Calculated properties

[r2SCAN meta-GGA] ordered Hf0.25Ti0.75N (Pm-3m, No. 221), (100)-oriented surface: specific surface energy = 1.51 J/m^2
[r2SCAN meta-GGA] CdAlGe3Si3AsS (R3m), (11-20) surface: specific surface energy = 1.05 J/m^2
[r²SCAN+rVV10] SrBi2O6 (P-31m), (0001) surface (remark: perhaps lowered by a distortion): specific surface energy = 1.61 J/m^2
[r²SCAN+rVV10] Cs2HgSiTe4 (C2), (110) surface: specific surface energy = 0.18 J/m^2
[r2SCAN meta-GGA] MoRuP2 (P63/mmc, No. 194), (10-10)-oriented surface: specific surface energy = 1.80 J/m^2
[r²SCAN+rVV10] SOF2 (Pmn21, No. 31), (021)-oriented surface: specific surface energy = 0.17 J/m^2
[r²SCAN+rVV10] SrCu2Sn2Te4 (Cm, No. 8), (010)-oriented surface: specific surface energy = 0.48 J/m^2
[r²SCAN+rVV10] Pb2Se5 (C2, No. 5), (311)-oriented surface: specific surface energy = 0.30 J/m^2
[r2SCAN meta-GGA] ZnGa3Al2As6 (P-4m2, No. 115), (100)-oriented surface: specific surface energy = 0.75 J/m^2
[r2SCAN meta-GGA] Hf3W2Si3B (P63/mcm), (21-30) surface: specific surface energy = 2.18 J/m^2
[r²SCAN+U] WO3 (I41md, No. 109), (110)-oriented surface: specific surface energy = 1.09 J/m^2
[r2SCAN meta-GGA] Ta2V3Si (P63/mmc, No. 194), (20-23)-oriented surface: specific surface energy = 2.85 J/m^2
[r2SCAN meta-GGA] ScZr4Os5 (R-3m, No. 166), (11-23)-oriented surface: specific surface energy = 2.84 J/m^2
[r2SCAN meta-GGA] spinel MgRh2O4, (211)-oriented surface: specific surface energy = 2.02 J/m^2
[r2SCAN meta-GGA] ReP3 (Pnma, No. 62), (201)-oriented surface: specific surface energy = 1.58 J/m^2
[r2SCAN meta-GGA] Sr6CaBi2F10 (I4/mmm, No. 139), (109)-oriented surface: specific surface energy = 0.50 J/m^2